Calculated properties

formula, symmetry, system, functional, remark, surface energy [J/m2]
Hf6N5(110) surface, C2/m, 13.7 Å film, PET-MAD-S 1.6 (machine-learned potential), -, 2.57
Na2Li2SrP2(11-20) surface, R-3m, 8.8 Å film, HSE06, -, 0.69
Hg2Zn2SeTe3(11-20) surface, P3m1, 10.9 Å film, WC, doubtful: it includes the strain energy of another functional's geometry, 0.24
La4InGa3(11-20) surface, R-3m, 8.0 Å film, HSE12s, doubtful: it includes the strain energy of another functional's geometry, 0.95
Ba2Pt3Zn6(10-10) surface, P-62m, 20.3 Å film, PET-MAD-S 1.6 (machine-learned potential), -, 0.69
MoCoNi2Si5(100) surface, I-4m2, 5.6 Å film, PET-OMat-S (machine-learned potential), -, 1.63
Co3PtNi2(110) surface, C2/m, 9.7 Å film, r²SCAN, -, 2.40
CuGePS(11-20) surface, R3m, 5.6 Å film, HSE06, doubtful: it includes the strain energy of another functional's geometry, 0.69
AuCu8, I4/mmm, "(101) surface, 9.9 Å film", PBEsol+D3(BJ), doubtful: it includes the strain energy of another functional's geometry, 2.66
MgCo4Ga3, R-3m, "(11-20) surface, 10.1 Å film", LDA, doubtful: it includes the strain energy of another functional's geometry, 2.03
La2YNi2B2N3(100) surface, I4/mmm, 7.3 Å film, r²SCAN, -, 1.62
Au2Bi3(0001) surface, P63/mmc, 13.3 Å film, r2SCAN+SOC, -, 0.41
Ta2Pt(101) surface, I4/mmm, 13.7 Å film, r²SCAN, -, 2.68
Ti3CoPd2, P4/mmm, "(101) surface, 10.8 Å film", MACE-MPA-0 (machine-learned potential), -, 1.93
ScNbSi(100) surface, P4/nmm, 5.8 Å film, GGA-PBEsol, -, 2.18
D03 Mg3Pr(110) surface, -, 5.2 Å film, PBEsol+SOC, doubtful, 0.86